crystal  space group  system  theory  net moment [μB/atom]
vanadium tin selenide (VSnSe4)  P-3m1  uniaxial strain ε = -1.5% along [11-20]  LDA  0.18
sodium lithium manganese oxide (Na4Li2MnO4)  P42/nmc  -  PBE+U  0.46
chromium titanium zirconium nitride (CrTi3ZrN5)  I4mm  -  HSE06  0.22
CoAg intermetallic  P-6m2  uniaxial strain ε = -3% along [11-20]  PBEsol  0.88